Within DFT-PBEsol, spinel magnesium scandium selenide (Fd$\bar{3}$m, no. 227) (remark: doubtful) is found to have an orientationally averaged electronic relative permittivity ε$_r$,∞ of 7.792 and a direction-averaged n(0) of 2.791.
Co$_{10}$InRh$_3$Ni$_2$ (Pm, no. 6) was studied in DFT-HSE06, where its magnetization M equals 1.5 μB per atom.
Within rMS-RPBEl, Rh-site Au (13-fold site) in YSc$_2$Rh$_3$ (P4/mmm, no. 123) (1 out of 12) is found to have a density of states within about 0.4 eV of the Fermi energy of 0.468 states/eV per atom.
Co-site Al in HfCo$_4$Ag (F$\bar{4}$3m, no. 216) (1 out of 16) was studied in DFT-r2SCAN, where its density of states within about 0.4 eV of the Fermi energy equals 0.833 states/eV per atom, its spin polarization P close to the Fermi level equals -49.29 %, its total spin moment per cell equals 21.87 Bohr magnetons and its largest local spin magnetic moment μ$_{spin}$ equals 1.796 Bohr magnetons.
LaCu$_7$O$_{12}$ (Im$\bar{3}$, no. 204) was studied in optB88-vdW, where its density of states within about 0.4 eV of the Fermi energy equals 0.458 states/eV per atom.
Ru substituting for Cu in NbIrCu4 (F-43m) (1 in 16) was studied in DFT-r2SCAN, where its substitution energy equals 1.1 eV.
The (100) face of MgLa$_2$Y (I$\bar{4}$m2, no. 119) (thickness t = 12.3 Å) was studied in DFT-r2SCAN, where its specific surface energy equals 0.8 J m-2.
The (010) face of Fe$_2$Pd$_7$ (Fmmm, no. 69) (thickness t = 11.3 Å) was studied in EAM (force field), where its specific surface energy equals 1.6 J m-2.